Calculated properties

r2SCAN+U+rVV10 predicts that a (401)-oriented surface of FeNF₂ [C2/m] (F-terminated, with Fe beneath) has an occupied surface-state level above the bulk VBM of 0.36 eV, an unoccupied surface-state depth (Ec − Ess) of 0.74 eV and a directionally averaged tensile surface stress of 0.5 N/m.

r2SCAN meta-GGA gives a (011)-oriented surface of Hf(SeO₃)₂ [P2₁/c] (O-terminated, with Se and O beneath) an occupied surface-state level above the bulk VBM of 1.26 eV, an unoccupied surface-state depth (Ec − Ess) of 0.12 eV and a directionally averaged tensile surface stress of 0.5 N/m.

r2SCAN meta-GGA predicts that a (001)-oriented surface of Rh2O3(II)-type In₂O₃ (terminated by half a layer of O, with O and In beneath) has an occupied surface-state level above the bulk VBM of 0.54 eV and a directionally averaged tensile surface stress of 2.2 N/m.

r2SCAN+rVV10 predicts that a (100)-oriented surface of Mg₃ZnTe₄ [P4̄3m] (terminated by half a layer of Mg, with 2 Te beneath) has an occupied surface-state level above the bulk VBM of 0.83 eV and a directionally averaged tensile surface stress of -0.4 N/m.

r2SCAN meta-GGA gives a (101̄1)-oriented surface of BaZn₂F₆ [P3̄1m] (F-terminated, with F and Zn beneath) an occupied surface-state level above the bulk VBM of 0.31 eV and a directionally averaged tensile surface stress of 0.7 N/m.

r2SCAN+U gives a (101̄4)-oriented surface of NiPtF₆ [R3̄] (terminated by half a layer of F, with half a layer of F and NiPtF₂ beneath) an occupied surface-state level above the bulk VBM of 1.09 eV, an unoccupied surface-state depth (Ec − Ess) of 0.29 eV and a directionally averaged tensile surface stress of 0.7 N/m.

r2SCAN meta-GGA gives a (001)-oriented surface of LiSrBS₃ [Pnma] (terminated by 3 S, with SrB beneath) an occupied surface-state level above the bulk VBM of 0.51 eV and a directionally averaged tensile surface stress of 0.1 N/m.

r2SCAN meta-GGA gives a (101̄)-oriented surface of CaTa₂O₆ [C2/m] (O-terminated, with O and TaO beneath) an occupied surface-state level above the bulk VBM of 0.60 eV and a directionally averaged tensile surface stress of 1.9 N/m.

r2SCAN+rVV10 gives a (101̄0)-oriented surface of Cd(OH)Cl [P6₃mc] (terminated by half a layer of O₂H₂, with CdCl beneath) an occupied surface-state level above the bulk VBM of 0.50 eV and a directionally averaged tensile surface stress of 0.5 N/m.

r2SCAN+rVV10 predicts that a (010)-oriented surface of RbAgUS₃ [Cmcm] (Rb-terminated, with 2 S beneath) has an occupied surface-state level above the bulk VBM of 0.18 eV and a directionally averaged tensile surface stress of -0.2 N/m.

r2SCAN meta-GGA predicts that a (11̄1)-oriented surface of Cs₂Al₂O(PO₄)₂ [P1̄] (O-terminated, with O and AlO beneath) has an occupied surface-state level above the bulk VBM of 0.44 eV and a directionally averaged tensile surface stress of 0.2 N/m.

r2SCAN meta-GGA gives a (100)-oriented surface of CdZnO₂ [Pna2₁] (CdZnO-terminated, with O beneath) an occupied surface-state level above the bulk VBM of 0.21 eV and a directionally averaged tensile surface stress of -1.1 N/m.

r2SCAN+U gives a (011)-oriented surface of K₄Fe₂O₅ [P2₁/c] (O-terminated, with K beneath) an occupied surface-state level above the bulk VBM of 0.52 eV, an unoccupied surface-state depth (Ec − Ess) of 1.84 eV and a directionally averaged tensile surface stress of 0.5 N/m.

r2SCAN+rVV10 predicts that a (101)-oriented surface of anti-Ruddlesden-Popper Ba₄Sb₂O (terminated by half a layer of BaO, with Ba beneath) has an occupied surface-state level above the bulk VBM of 0.11 eV and a directionally averaged tensile surface stress of 0.2 N/m.

r2SCAN meta-GGA gives the (101) surface of K3LiSi4 [Pnma] (ending in 2 K over K) an occupied surface-state level above the bulk VBM of 0.15 eV, an unoccupied surface-state depth (Ec − Ess) of 0.59 eV and a directionally averaged tensile surface stress of 0.3 N/m.

r2SCAN+rVV10 gives a (101)-oriented surface of Cs₂WS₄ [Pnma] (Cs-terminated, with 2 S and S beneath) an occupied surface-state level above the bulk VBM of 0.27 eV and a directionally averaged tensile surface stress of 0.0 N/m.